Computed values

According to GGA-PBE, Sn3PO4F3 [R3] (+1.6% uniaxial strain along [1-100], other dimensions held) (remark: doubtful) has a hole mass (harmonic mean over directions) of 4.162 m_e.